Calculated properties

r2SCAN on r2SCAN+rVV10 geometries gives an F atom (bonded to Si of the surface) of reacted PF5 (split into F4HOP (with OH from the slab, with no bond to the surface) and F (on Si)) on low-cristobalite SiO2 (101) facet terminated by single silanols at 4.9/nm² (surface coverage 0.61 nm⁻²) (remark: other products may be lower) an atoms-in-molecules (AIM) charge on F in the ground state of -0.84 e, a Bader atomic charge q(F) in the core-hole final state, hole charge counted of -0.01 e and a core-hole-induced increase in the adsorbate's Bader electron count (overestimates CT) of 0.14.
r2SCAN-D4//ωB97X-D3(BJ) gives the gas-phase dissociation HfCl3Br → HfCl3 + Br (remark: not checked against measurements) a bond dissociation energy at 0 K of 4.57 eV.
r²SCAN predicts that the Σ21 (4-21)[11-2] symmetric tilt grain boundary in CsCl-type RuAl has a min. Al-Al interatomic distance, d_min of 2.47 Å, a min. Al-Ru interatomic distance, d_min of 2.39 Å and a min. Ru-Ru interatomic distance, d_min of 2.34 Å.
ωB97M-V/SMD//B3LYP-D4 predicts that Si–Si bond cleavage in the silicon cluster model SiH2(SiH3)-SiH3 by two HF molecules in aqueous solution (3 extra explicit H2O, [preassociated etchant] = 1 M, direct route, no adduct) (remark: this method missed its lab check; the change with temperature is unreliable) has a Gibbs free energy barrier at 80 °C (largest rise from the reactants or any preceding minimum) of 131.1 kJ mol⁻¹ and a log10(k_Eyring/s⁻¹) per bond at 80 °C with 1 mol/L pre-associated etchant of -6.5.
r2SCAN+rVV10 predicts that the etch step (*Ge)2SiCl2 + HCl(g) → (*Ge)SiCl3 + *GeH (HCl breaking the Si-Ge back bond; once the site has reacted with 1 Cl2; Ge in place of three of the site's Si neighbours) on Si(100)(2×1)-Cl, one Cl atop each dimer atom (surface unit cell of 1.18 nm²) (remark: includes the strain of a crowded layer) has a d_Si-Cl (new bond, product) of 2.08 Å and a d_Ge-H (new bond, product) of 1.55 Å.
LC-ωPBE-D3(BJ)/SMD//B3LYP-D4 gives the HCl-induced splitting of the Si–N bond in a water-solvated silicon nitride cluster (Si(OH)3-NH2) (3 extra explicit H2O, [preassociated etchant] = 1 M, associative mechanism) (remark: this method missed its lab check; the change with temperature is unreliable; ωB97M-V's Si-N barriers are far below those from measured etch rates) a log10(k_Eyring/s⁻¹) per bond at 80 °C with 1 mol/L pre-associated etchant of 6.1.
DD-PBE0 on HSE06 geometries gives nitrogen substituting for oxygen complexed with aluminum substituting for zinc in GaInO4Zn (P2/m) (Ga and Zn ordered in rows, charge +1, spin 1/2, on the O site with 2 Ga and 2 Zn at a mean 2.03 Å, about Cs symmetry, nucleus: Al with 4 O at 1.79 to 2.22 Å and 1 N at 1.91 Å, part of the defect, 1.91 Å from the atom with the most spin) (remark: the isotropic part lacks core polarization) a ²⁷Al isotropic hyperfine coupling constant of -32.9 MHz and a ²⁷Al anisotropic hyperfine constant b (A∥ = a + 2b) of 0.90 MHz.
r2SCAN+rVV10 gives one Ar atom in borophosphosilicate glass with three B and two P to 14 Si (modelled as Si28B6P4O75) (at one cell's lowest site, centred 3.09 Å from the nearest atom of the undisturbed glass, closest contact Ar to O 3.17 Å, at rest) (remark: the glass is a bond-switching model) a rigid-host harmonic ω_max of the guest of 90 cm-1, a harmonic vibrational frequency of the guest's 2nd highest mode with the glass atoms frozen of 30 cm-1 and a 3rd highest harmonic frequency from the guest-only partial Hessian of 20 cm-1.
r²SCAN predicts that SiTa2 (I4/mcm) (after r2SCAN structural relaxation) has a mean Fermi velocity v_F of 4.46 ×10⁵ m/s.
a collision-limit estimate on ωB97M(2)//PBE0-D3(BJ) gives the gas-phase reaction LaCp2(nPr) → LaCp2 + nPr (remark: not checked against measurements) an upper limit of log10 k∞ (k∞ in s⁻¹) at 200 °C of -9.9, an upper limit of log10 k∞ (k∞ in s⁻¹) at 300 °C of -4.9 and an upper limit of log10 k∞ (k∞ in s⁻¹) at 400 °C of -1.3.
r²SCAN predicts that a hydrogen interstitial defect complexed with silicon substituting for hafnium in monoclinic HfO2 (P21/c) (ground-state configuration in each charge state) (remark: not checked against measurements) has a relaxation volume in charge state -1 with the Fermi level at the valence band maximum of 10.1 Å3, a relaxation volume (charge state -1, electron reservoir at the CBM) of 9.3 Å3, a gradient of formation energy against tensile biaxial strain, (001) plane, charge -1, p-type limit (E_F at VBM) of -98 meV/% and a dE^f/dε under [100] uniaxial tension, charge state -1, E_F = E_V of -112 meV/%.
rev-vdW-DF2 gives an adatom of Os on free-standing monolayer 2H-MoTe2 (remark: the same atoms are lower as another defect; such values missed their lab check) an ε(0/+) − E_v of -0.11 eV, an E_c − ε(0/+) of 1.22 eV, a (+1/0) transition level referenced to vacuum of -5.19 eV, an ε(−/0) − E_v of 0.91 eV, an E_c − ε(−/0) of 0.19 eV and a (0/-1) transition level referenced to vacuum of -4.17 eV.